Computed values

SnRh2Na2O6 in C2/m, No. 12; r²SCAN; O 2p PDOS per atom integrated over occupied states 5.0; VBM-referenced center of mass of the occupied O 2p partial DOS -3.95 eV